Calculated properties

Formula  Case  Functional  Remark  Result
N diffusing along the (11-22)[1-100] STGB of hcp Ru  -  DFT-PBEsol  the same calculation in r2SCAN missed its lab check  N interstitial migration barrier along [1-100] 1.27 eV; N interstitial migration barrier along [11-2-3] 1.11 eV
N diffusion along the coincidence interface of Mo(110) with N-terminated TiN(111)  commensurate 14:13 interface supercell, rotated 0.8°, TiN strained 0.2%/-2.7%  DFT-PBEsol  the same calculation in r2SCAN missed its lab check; an idealized interface  N interstitial migration barrier along [-111] 2.12 eV; N interstitial migration barrier along [1-12] 2.12 eV
diffusion of N along the Cu(111)–Ru(0001) coincidence boundary  13:12 surface unit cells, twist angle 16.1°, in-plane strain in Ru of -2.7% and -2.7%  DFT-r2SCAN  this method missed its lab check; an idealized interface  N interstitial migration barrier along [-101] 1.24 eV; N interstitial migration barrier along [1-21] 1.24 eV